{"formula": "monoclinic TiNbCN", "sg": "Cm", "case": "(001) biaxial strain, ε = -1.5%", "xc": "r²SCAN", "lattice constant a [Å]": 13.30, "lattice constant b [Å]": 3.037, "lattice constant c [Å]": 6.244, "density [g/cm³]": 6.767, "mean distance to the nearest neighbour [Å]": 2.133, "shortest distance from Ti to its first shell of neighbours [Å]": 2.096}
{"formula": "InGaAl2O6", "sg": "Cm", "case": "+1.5% uniaxial strain along [001]", "xc": "GLLB-SC", "mean electron effective mass [electron masses]": 0.36}